DFT results

With GLLB-SC, we obtain for Sn2TiS5Se in P3m1 an average electron effective mass of 0.78 m_0.